Computed values

| compound | system | method | remark | OH binding energy (positive = bound) vs. the free radical, charge state 0 before and after [eV] | binding energy relative to the gas-phase OH radical (positive when bound), Fermi energy at the VBM of In0.5Ga0.5As [eV] | binding energy (positive if bound) relative to a free OH radical, Fermi level at mid-gap of In0.5Ga0.5As [eV] | OH removal energy to a free OH radical with E_F at the In0.5Ga0.5As conduction-band minimum [eV] |
|---|---|---|---|---|---|---|---|
| As dangling bond (backed by one Al, one Ga and one In) with added OH near the interface of Al2O3 on As-terminated In0.5Ga0.5As(001) | 1.1 Å into the In0.5Ga0.5As from interface 1, the upper As-terminated (001) face of In0.5Ga0.5As against Al2O3 | HISS | one site in one model; the site was built around H, so may be tight; a lower structure may be missing; the passivant doesn't stay bonded at the defect; the defect moves or rebonds away from this site; not checked against measurements | 4.18 | 3.51 | 3.93 | 4.11 |